First-principles data

alpha-alumina, Cl substitutional on O ($\mathrm{Cl_{O}}$), charge state +1
functional: r2SCAN
Bader charge of O (mean over 2 atoms 4.0 Å from the defect's centre): -1.67 e

vacancy-compensated Ni-doped ZrO$_2$ (monoclinic, P21/c) with 6.25% Ni on cation sites and 3.12% vacancies on O sites, fully relaxed Zr$_{30}$Ni$_2$O$_{62}$ supercell, one special quasi-random structure
functional: r²SCAN+rVV10
remark: not checked against measurements
Hill bulk modulus: 181 GPa
Hill shear modulus: 85 GPa

clean Ir(111), C atom (bonded to 3 C, and to Ir of the surface) of intact adsorbed (1,3-cyclohexadiene)(methylcyclopentadienyl)iridium, surface concentration Γ = 0.98 nm⁻²
functional: r²SCAN ΔSCF on r²SCAN+rVV10 geometries
remark: not checked against measurements; partly dissociated, with a bond stretched by over 18%
core-level C 1s binding-energy shift (relative to C bonded to 3 C and Ir in gaseous Ir(MeCp)(chd), after adding the adsorbate-free surface's work function): -0.32 eV
initial-state part of the C 1s shift (relative to C bonded to 3 C and Ir in gaseous Ir(MeCp)(chd), after adding the adsorbate-free surface's work function): 2.34 eV
final-state (screening) part of the C 1s shift (relative to C bonded to 3 C and Ir in gaseous Ir(MeCp)(chd), after adding the adsorbate-free surface's work function): -2.66 eV

Cl-doped amorphous In-Ga-O (one Cl_O, In:Ga = 1:5), in place of an O atom that was bonded to four Ga atoms at 1.89, 1.93, 2.06 and 2.28 Å
functional: HSE06
remark: a learned potential made the glass; not checked against measurements; one site in one model; includes a lasting rearrangement of the glass; a lower form of another sort isn't counted
reaction energy of filling the O vacancy (negative if favourable) (from ½Cl2, charge 0 when empty and +1 when filled, Fermi level at the conduction band minimum): -1.79 eV
reaction energy of filling the O vacancy (negative if favourable) (from ½Cl2, charge +2 when empty and +1 when filled, Fermi level at the conduction band minimum): -1.50 eV

clean W(110), surface W atom (bonded to 10 W, and to 3 C of the adsorbate; 0.1 Å above the adsorbate-free surface's top heavy atom) beside intact adsorbed pyridine, surface concentration Γ = 0.88 nm⁻²
functional: r²SCAN on r²SCAN+rVV10 geometries
Bader charge of W (ground state): 0.32 e
Bader charge of W (with the core hole, counting its charge): -0.28 e

Mg-doped wurtzite ZnO with Mg on 16.7% of cation sites, fully relaxed Zn$_{40}$Mg$_8$O$_{48}$ supercell, one special quasi-random structure
functional: r2SCAN
remark: not checked against measurements
longitudinal sound speed along c at open circuit: 6.65 km/s

amorphous InGaZnO$_4$ with a surface OH density of 6.9 nm⁻², Si atom (in H3OSi; bonded to 2 H and O, and to O of the surface) of the adsorbed product of the step O-SiH3* + H2O → O-SiH2(OH)* + H2 (earlier: SiH3(NiPr2) binds at O-H and loses NiPr2 as HNiPr2), surface concentration Γ = 0.86 nm⁻²
functional: PBEsol ΔSCF on r²SCAN+rVV10 geometries
remark: its lab check passed, but had no case like this; one small patch, and a learned potential made the glass; the surface is metastable, as it has a lower form; the product may have lower forms
core-level Si 2p3/2 binding energy (from the vacuum level of the adsorbate-free surface, calibrated to one measured line): 106.06 eV

fcc Al(100) with one adsorbed N atom per cell, 128 Å² surface cell
functional: PBEsol + Boltzmann transport
remark: the same calculation in r2SCAN missed its lab check
diffuseness 1 - p of electron scattering (share of drift momentum lost, 0 if specular): 0.471
added resistivity times thickness per surface of a thick film: 4.99 μΩ cm nm
diffuse-scattering cross-section per defect: 51.3 Å²
rise in resistivity times thickness over the clean surface's, scaled to one defect per nm²: 5.43 μΩ cm nm

amorphous SiO$_2$ with a surface OH density of 4.1 nm⁻², Si atom (in a molecule with no bond to the surface; bonded to 3 C and Cl) of intact adsorbed SiMe3Cl, surface concentration Γ = 0.69 nm⁻²
functional: PBEsol ΔSCF on r²SCAN+rVV10 geometries
remark: its lab check passed, but had no case like this; one small patch, and a learned potential made the glass; the surface is metastable, as it has a lower form
core-level Si 2p3/2 binding energy (from the vacuum level of the adsorbate-free surface, calibrated to one measured line): 106.70 eV
core-level Si 2p3/2 binding-energy shift (relative to the substrate's own line): -1.89 eV

B at the (20$\bar{2}$1)[1$\bar{2}$10] symmetric tilt grain boundary of hcp Ru, energetically preferred site, 0.72 nm² of boundary area per solute atom
functional: r2SCAN
shortest B-Ru distance from the solute: 2.07 Å
Bader charge of the B solute: -0.11 e
Voronoi volume of the B solute: 9.0 Å³

bare NiSi(010), in the setting Pnma, whose b is the shortest axis, B atom (in BCl2; bonded to 2 Cl, and to 2 Si of the surface) of reacted BCl3 (split into BCl2 (on Ni and Si) and Cl (on Si)), coverage 0.89 per nm²
functional: PBEsol ΔSCF on r²SCAN+rVV10 geometries
remark: not checked against measurements; the thin slab distorts; the surface is metastable, as it has a lower form; other products may be lower
core-level B 1s binding-energy shift (relative to B bonded to 3 Cl in gaseous BCl3, after adding the adsorbate-free surface's work function): -5.43 eV

wurtzite Al0.75Sc0.25N with Si on 6.25% of the cation sites and compensating vacancies on 2.08% of the cation sites, (0001) film at +3% biaxial strain, one quasi-random Al32Sc12Si3N48 cell
functional: r²SCAN+rVV10
volume per cation site: 22.87 Å³
c/a ratio: 1.458
mean internal parameter u: 0.4079
mean in-plane stress (positive if tensile): 9.1 GPa

B_i in amorphous Ta$_{36}$Si$_{14}$N$_{50}$, atom relaxed after insertion at the largest voids, unweighted mean over sites
functional: r2SCAN
remark: a learned potential made the glass
Bader charge of B (at the easiest hop's saddle): 1.13 e
Bader volume of B (at the easiest hop's saddle): 5.9 Å³
magnetic moment of B (at the easiest hop's saddle): 0.0 μB
distance from B to its nearest atom (at the easiest hop's saddle): 1.44 Å

free pair of neutral boron and silicon atoms, lowest-lying state found, measured from the free-atom dissociation limit
functional: scalar-relativistic CCSD(T)
remark: not checked against measurements; less sure, as one determinant describes the pair poorly
interaction energy (1.4 Å apart): 1.532 eV

Ga-Zn-O in the amorphous phase (Ga:Zn at. ratio 1:2), O atom (bonded to 1 Ga and 3 Zn; to 1 Ga and 2 Zn without the defect; 3.31 Å from the defect) at an O vacancy holding two H (charge 0; as two H on metals; the missing O was bonded to 2 Ga and 1 Zn; nearest metals Ga at 1.8 Å, Zn at 2.0 Å, Zn at 2.5 Å, Zn at 2.6 Å and Zn at 3.5 Å)
functional: r2SCAN
remark: not checked against measurements; a learned potential made the glass; includes a lasting rearrangement of the glass; with the core hole its sign may differ
initial-state O 1s binding-energy shift (relative to its element's mean in the defect-free film): -0.66 eV
initial-state O 1s binding-energy shift (relative to the same atom without the defect): -0.40 eV

wurtzite AlN co-doped with Zn (12.5% of cation sites) and Zr (12.5% of cation sites), fully relaxed Al$_{36}$Zn$_6$Zr$_6$N$_{48}$ supercell, one special quasi-random structure
functional: r²SCAN+rVV10
effective coordination number of N: 3.8
mean bond length of N: 1.924 Å